DFT results

Formula & Symmetry & System & Method & Remark & Calculated energy band gap [eV] & measured \\
\hline
rocksalt lead telluride & Fm$\bar{3}$m & - & DFT (PBE) & - & 0.7 & band gap = 0.31 eV (direct) \\
6H-SiC & P63mc & +1.5% biaxial strain in the (0001) plane, other dimensions held & GW (G₀W₀@PBE) & - & 2.8 & unstrained SiC (6H, P63mc): band gap = 3.0 eV (300 K) \\
YLuSi2O7 & C2 & on the lattice of LuScSi2O7 & HSE03 & - & 6.6 & - \\
HfSnS2Se2 & P3m1 & +3% biaxial strain in the (0001) plane, other dimensions held & r2SCAN+rVV10 & - & 1.0 & - \\
TaNbV$_2$O$_{10}$ & P4 & - & HSEsol & - & 3.0 & - \\
zincblende cadmium sulfide & - & -1.5% uniaxial strain along [001] & GW (G₀W₀@PBE) & - & 1.9 & unstrained CdS (sphalerite, F-43m): band gap = 2.42 eV (298 K) \\
HfWTi$_2$O$_8$ & Cmmm & -3% uniaxial strain along [100] & rSCAN & - & 0.0 & - \\
SnGeSb$_4$Te$_8$ & Cm & -1.5% biaxial strain in the (100) plane & HSE06@PBE & doubtful: the gap is so narrow that the bands may be crossed or inverted & 0.1 & - \\
Li$_2$NbOsO$_6$ & R3 & -2.4% biaxial strain in the (0001) plane, other dimensions held & DFT (PBE) & - & 0.0 & - \\
wurtzite cadmium selenide & P6$_3$mc & - & GW (G₀W₀@PBE) & - & 1.4 & band gap = 1.7 eV (bulk) \\
B$_3$NP$_2$ & P3m1 & +0.75% uniaxial strain along [11-20] & DFT (PBEsol) & - & 0.4 & - \\
TiTaNb$_2$N$_4$ & P3m1 & - & DFT (PBEsol) & - & 0.0 & - \\